Simulation summary

*CoH(PF3)4 → *Co(PF3)4 + *H on CoSi2(111) (Si-terminated) by rev-vdW-DF2 => Co-H distance in the transition state (breaking bond) 2.12 Å, magnitude of the transition state's imaginary frequency (rigid slab) 836 cm-1, net Bader charge on the adsorbate in the transition state -0.50 e, zero-point correction to the forward barrier -0.15 eV
CoH* dissociation to Co* and H* on the Co(0001) surface by rev-vdW-DF2 (remark: the saddle is mainly another motion than the bond's breaking) => Co-H distance in the transition state (breaking bond) 1.73 Å, magnitude of the transition state's imaginary frequency (rigid slab) 254 cm-1, net Bader charge on the adsorbate in the transition state -0.08 e, zero-point correction to the forward barrier -0.02 eV